- scandium trialuminide (space group Pm-3m), Mn_{Al} center: DFT-PBEsol local magnetic moment of the Mn defect atom, positive when parallel to the cell's total moment 2.86 μ_B